DFT results

Q: What does transition-state theory on optB88-vdW//r2SCAN+rVV10 (no better than guessing on published processes) give for the initial uptake of HfCl4 after the inhibitor isopropanol (100 Pa; a full layer wherever it stays) on bare W(110) versus amorphous SiO2 with 4.1 OH per nm² (precursor at 10 Pa) (remark: r2SCAN+rVV10 missed its lab check on sticking probabilities; first steps on ideal surfaces, not a film's selectivity; one patch of a glass that a learned potential made; the slab has a lower form; this approach missed its lab check on selectivity; uptake on SiO2 is rough; uptake on W(110) is rough)?
A: The log10 of the uptake rate on W(110) over that on SiO2 (150 °C) is -12.2.